First-principles data

## S at the Σ3 (111) symmetric tilt boundary about [1-10] in bcc W, interstitially segregated, 2.87 solute atoms per square nanometre
r2SCAN meta-GGA results
smallest distance between an sulfur atom and any tungsten atom: 2.26 Å
Bader charge on the sulfur solute: -1.24 e
dilation normal to the GB plane relative to the clean GB: 0.22 Å